Calculated properties

crystal & space group & system & method & remark & result \\
\hline
reaction Sc(Me-amd)3* → Sc(CH3NC(CH3)NCH2)(Me-amd)2* + H* on Al/Sc-terminated Al3Sc(111) precovered with 2.0 Me-amd per nm² & - & 2.03 nm² cell, Me-amd: N,N'-dimethylacetamidinate & harmonic transition-state theory on rev-vdW-DF2 & this method missed its lab check on clean surfaces' barriers; the layer rearranges into a higher form than its reference, and a lower one may exist; any barrier to entering the layer is left out; may be too fast, as any rise to the separated fragments isn't counted & log₁₀ of the reaction probability per gas-surface collision at 300 °C, without blocking by the layer -11.2 \\
O vacancy near the a-HfO$_{2}$/monolayer-MoS$_{2}$ interface & - & 2.1 Å into the amorphous HfO2 from interface 1, total charge +2, reaction: H in the O vacancy + H on a nearby anion → the vacancy + H2 & r²SCAN+rVV10 + transition-state theory with a kT/h prefactor & one path at one site in one model; not checked against measurements & log10(k$_{f}$/s⁻¹) with zero-point energy correction at 125 °C 6.8; log10(k$_{f}$/s⁻¹) with zero-point energy correction at 400 °C 9.5; base-10 logarithm of the reverse rate constant (s⁻¹) including zero-point energy at 125 °C 11.0; base-10 logarithm of the reverse rate constant (s⁻¹) including zero-point energy at 400 °C 12.0 \\
wurtzite AlN & P63mc & Re on Al's site, net spin 4 μB at charge 0 and 5 μB at charge -1, in a metastable form at charge 0 & DD-r²SCAN & such values missed their lab check & E$_{em}$^vert (e⁻ capture, initial q = 0) 1.25 eV; vertical photoionization energy for electron emission from charge state -1 3.17 eV; photon energy of vertical emission on hole capture at charge -1, if radiative 3.48 eV; vertical photoionisation energy for hole release from charge state 0 5.40 eV \\
OH/H-terminated Ge(100)-(2×1), one of each per dimer, with all OH groups on the same side of the dimer row & - & reaction O-H* + ZrCp(NMe2)3 → O-Zr(C5H5)(NMe2)2* + HNMe2 (first ligand exchange), 1.28 nm² cell & rev-vdW-DF2//r²SCAN+rVV10 & not checked against measurements & adsorption energy before reaction (negative if bound) -0.98 eV; reaction energy with both reactants and products at infinite separation -1.39 eV; reaction energy at the most stable site found, from separated reactants to separated products -1.53 eV; E(adsorbed products) − E(separated reactants), before desorption -2.06 eV; E$_{des}$ of the gaseous product 0.67 eV \\
the reaction CH3OH* → CH3* + OH* on Mo(321) precovered with 2.7 CH2CHCH2 per nm² & - & 1.11 nm² cell & rev-vdW-DF2 & a structure isn't fully relaxed & breaking C-O bond distance at the TS 2.12 angstrom; rigid-slab imaginary frequency at the first-order saddle point, given as a positive number 221 cm⁻¹; net adsorbate charge at the transition state from Bader analysis -0.49 e; E$_{ZPE}$(TS) − E$_{ZPE}$(IS) -0.14 eV \\
metal-insulator-metal stack (amorphous SiO$_{2}$, Mo(110) electrodes, O excess of 1.8 atoms/nm²) & - & O atom (bonded to 1 B at 1.39 Å, 1 Si at 1.64 Å and 1 Mo at 2.38 Å; bonded to the added B; 2.3 Å into the amorphous SiO2 from the electrode's outer plane) at interstitial B (1.7 Å into the amorphous SiO2 from the electrode's outer plane) in a stack & PBEsol ΔSCF on r²SCAN geometries & atoms' shifts narrowly missed their lab check; one small model of the interface; the stack has a lower, rebuilt form; includes a wider rearrangement of the stack; the shift's zero is unsure by a few tenths of an eV & O 1s XPS peak shift toward higher binding energy relative to the mean line of defect-free a-SiO$_{2}$ at 3–5.5 Å from the metal 0.11 eV; initial-state binding-energy shift ΔE$_{init}$ of O 1s w.r.t. the site average in pristine a-SiO$_{2}$ at a distance of 3 to 5.5 Å from the metal 0.97 eV; final-state component of the O 1s CLS vs. the mean line in defect-free a-SiO$_{2}$ at 3–5.5 Å from the metal -0.86 eV \\
wurtzite-structure GaN containing 16.7 at.% strontium and 16.7 at.% germanium relative to total cations & - & stress-free, one quasi-random Ga32Sr8Ge8N48 cell, uniform polarization reversal through the layered hexagonal structure & DFT (PBEsol) & not checked against measurements & energy barrier to polarisation reversal, ΔE$_{b}$ 406.1 meV per formula unit; end-point energy difference of the switching path (final minus initial) at fixed dopant arrangement -4.9 meV per formula unit; P$_{sp}$ (half the switching charge along c) 122.4 μC cm⁻² \\
[Cd(C$_{2}$O$_{4}$)(OH)(H$_{2}$O)$_{2}$]− in water & - & distorted trigonal bipyramidal, singlet, ligand bound by 2 carboxyl O; ligand, in any protonation state: oxalate & ωB97M-V/SMD//B3LYP-D4 with no outer waters & - & IAO partial charge of Cd 1.56 e; IAO charge on the oxalate ligand -1.84 e; mean q$_{IAO}$ per H₂O ligand 0.05 e; IAO charge on the hydroxide ligand -0.82 e; IAO charge on the most positive H 0.430 e \\
cristobalite-like GeSe2 & I-42d & Pd on Ge's site & hybrid DFT (HSE06) & - & distance between Pd and its nearest neighbor Se in the +2 charge state 2.42 angstrom; distance of the Pd atom from the lattice site, charge +2 1.71 angstrom; distance between Pd and its nearest neighbor Se in the 0 charge state 2.39 angstrom; distance of the Pd atom from the lattice site, charge 0 0.53 angstrom; distance between Pd and its nearest neighbor Se in the -1 charge state 2.42 angstrom; distance of the Pd atom from the lattice site, charge -1 0.36 angstrom \\
bixbyite In2O3 & Ia-3 & Zr on In's site next to interstitial F, charge +1, spin 1/2, on the In site with 6 O at a mean 2.19 Å, about C1 symmetry, nucleus: F with 1 Zr at 2.09 Å, 1 In at 2.17 Å and 1 O at 2.23 Å, part of the defect, 2.23 Å from the atom with the most spin & PBEsol on HSE06 geometries & a lower, rearranged state exists & spin-up minus spin-down electron count in the atom's Voronoi cell 0.087 electrons \\
freestanding (100)-oriented nonpolar Pbcn Hf$_{0.5}$Zr$_{0.5}$O$_{2}$ thin film with a thickness of 6 cation layers & - & indexed on a 4.9 × 5.7 × 5.2 Å cell, Hf and Zr in alternate planes, with 2 H2O taken up on each face per 30 Å² cell & r²SCAN+rVV10 & this method missed its lab check; the bare film is only metastable & integral adsorption energy per H$_{2}$O, starting from the uncovered film (negative for exothermic uptake) -2.108 eV \\
zinc-blende CdS & - & argon in an interstitial position & hybrid DFT (HSE06) & a lower state may be missing; this method missed its lab check & stable dopant charge state q (the only one) 0.00 e \\
ZnO & - & arsenic dopant on an oxygen site, net spin 0 μB at charge +3 and 1 μB at charge +2 & DFT (r2SCAN) & it has rearranged away from the named sites; the same atoms are lower as another defect; a lower electronic state was found; one charge is never the lowest (negative U); one vibration describes it poorly; from an extrapolated curve; such values missed their lab check & S (q = +2, from the q = +3 geometry) 73 \\
RuSi & Pm$\bar{3}$m, No. 221 & niobium diffusion by exchange with a vacancy, on Ru's site, paired with a vacancy of Ru & RPBE on r²SCAN geometries & the same calculation in r2SCAN missed its lab check; may not be converged with the cell's size; an upper bound & activation energy for diffusion with a frozen-in vacancy concentration 3.08 eV \\
C at the Σ3 (112) coherent twin (symmetric tilt about [1$\bar{1}$0]) in bcc W & - & interstitial, 1.36 solute atoms per nm² & DFT (r2SCAN) & - & nearest-neighbor C-W distance (shortest) 2.04 angstrom; Bader charge on the carbon solute -1.73 e; expansion normal to the boundary relative to the clean boundary 0.06 angstrom \\
the gas-phase dissociative electron attachment e⁻ + GaCl2(hfac) → GaCl2 + hfac⁻ & - & hfac: hexafluoroacetylacetonato & PBE0-D3(BJ)//ωB97X-D3(BJ) & not checked against measurements & thermodynamic threshold (T = 0 K) 0.31 eV \\